DFT results

MgS (magnesium sulfide) (space group F-43m, cubic), temperature: 300 by PET-OMAD, anharmonic (SCPH), static frequency at 300 K, on a structure that the potential relaxed and DFT didn't -> static frequency of the lowest optical mode at Γ at 300 K by SCPH in a learned potential 317 cm⁻¹
NaCl-type cadmium selenide, temperature: 300 by PET-MAD, anharmonic (SCPH), static frequency at 300 K, on a structure that the potential relaxed and DFT didn't -> static frequency of the lowest optical mode at Γ at 300 K by SCPH in a learned potential 83 cm⁻¹
barium zirconium nitride BaZrN2 (space group P4/nmm, tetragonal), temperature: 300 by PET-OMAD, anharmonic (SCPH), static frequency at 300 K, on a structure that the potential relaxed and DFT didn't -> static frequency of the lowest optical mode at Γ at 300 K by SCPH in a learned potential 79 cm⁻¹